Computed values

| Compound | Symmetry | Functional | Remark | Formation enthalpy [eV atom⁻¹] |
|---|---|---|---|---|
| Mn2SnNi9 | P-3m1, No. 164 | GGA-PBEsol | - | -0.11 |
| SrNb2Se6 | C2/m | SevenNet-0 (machine-learned potential) | - | -0.90 |
| Na2LiAg3C6 | R32, No. 155 | GGA-PBEsol | - | 0.49 |
| NbW2S4 | C2/m | HSE06 | - | -0.70 |
| AgCuZn2 | I-4m2, No. 119 | PET-OMat-S (machine-learned potential) | - | -0.04 |
| MgAgGaSe3 | Cm, No. 8 | TM | doubtful: it includes the strain energy of another functional's geometry | -0.63 |
| Ba2LaBiO6 | Fm-3m, No. 225 | WC | - | -2.40 |
| TiIrCoAl | F-43m, No. 216 | MS-PBEl | - | -0.93 |